formula & functional & remark & result \\
\hline
Cr2AlC(0001)/Sc2C(0001) & r2SCAN+rVV10 & - & work of interfacial separation 3.20 J/m²; shortest interfacial contact distance 2.72 Å; work function of Cr2AlC minus that of Sc2C 0.44 eV \\
Co2FeGa(110)/Sc2Te3(001) & r2SCAN+rVV10 & this method failed a lab check: work of separation & work of interfacial separation 1.82 J/m² \\
interface between Pd(111) and MgTiO3(10−14) & r2SCAN+rVV10 & this method failed a lab check: a work of adhesion's change between two substrates & work of separation (WoS) 1.09 J/m²; work of adhesion (limited to the metal's work of cohesion) 1.09 J/m²; Young contact angle θY 115 deg \\
Re(0001) on TeO2(101) (paratellurite structure) & r2SCAN+rVV10 & this method failed its lab check & work of separation (WoS) 1.48 J/m²; work of adhesion (limited to the metal's work of cohesion) 1.48 J/m²; Young contact angle θY 123 deg \\
interface between Cu(111) and Li2SiO3(100) & r2SCAN+rVV10 & this method failed a lab check: a work of adhesion's change between two substrates & work of separation (WoS) 0.50 J/m²; work of adhesion (limited to the metal's work of cohesion) 0.50 J/m²; Young contact angle θY 137 deg \\
Bi4Si3O12(100)/NiSi3P4(100) & r2SCAN+rVV10 & - & work of interfacial separation 1.01 J/m²; shortest interfacial contact distance 1.64 Å; interface dipole potential step ΔV 0.21 eV \\
Ti2AlC(0001)/Cu2GeTe3(101) & r2SCAN+rVV10 & - & work of interfacial separation 3.31 J/m²; shortest interfacial contact distance 2.57 Å; work function of Ti2AlC minus that of Cu2GeTe3 0.08 eV \\
TiAlN2(001) [rock salt (100)]/Zr(10-11) & r2SCAN+rVV10 & - & work of interfacial separation 3.22 J/m²; shortest interfacial contact distance 2.39 Å; work function of TiAlN2 minus that of Zr -2.21 eV \\
interface between Mg(0001) and C54-structured TiSi2(001) & r2SCAN+rVV10 & this method failed its lab check & work of separation (WoS) 1.69 J/m²; work of adhesion (limited to the metal's work of cohesion) 1.33 J/m²; Young contact angle θY 0 deg \\
Zn(0001)/CaTi2O4(001) & r2SCAN+rVV10 & - & work of interfacial separation 1.36 J/m²; shortest interfacial contact distance 2.28 Å; work function of Zn minus that of CaTi2O4 1.51 eV \\
InGaAs2(100) [zincblende (110)]/MgRh2O4(110) & r2SCAN+rVV10 & - & work of interfacial separation 2.15 J/m²; shortest interfacial contact distance 1.85 Å; interface dipole potential step ΔV 0.36 eV \\
Ni3P(110)/AlP(110) & r2SCAN+rVV10 & this method failed a lab check: work of separation & work of interfacial separation 1.59 J/m² \\
interface between Ni(001) and Nb-terminated Nb2AlC(0001) & r2SCAN+rVV10 & this method failed its lab check & work of separation (WoS) 5.44 J/m²; work of adhesion (limited to the metal's work of cohesion) 5.44 J/m²; Young contact angle θY 30 deg \\
LaSF(001)/Sr3Ti2O7(001) & r2SCAN+rVV10 & - & work of interfacial separation 0.82 J/m²; shortest interfacial contact distance 2.88 Å; interface dipole potential step ΔV 1.59 eV \\
WP2(010)/Ag2ZnSnS4(103) & r2SCAN+rVV10 & this method failed a lab check: work of separation & work of interfacial separation 0.94 J/m² \\
interface between Co(0001) and RuB2(110) & r2SCAN+rVV10 & this method failed its lab check & work of separation (WoS) 4.23 J/m²; work of adhesion (limited to the metal's work of cohesion) 4.23 J/m²; Young contact angle θY 49 deg \\